* AgCuAl4 (space group P3m1, #156): HSE06 (remark: doubtful: it includes the strain energy of another functional's geometry) formation enthalpy -0.02 eV/atom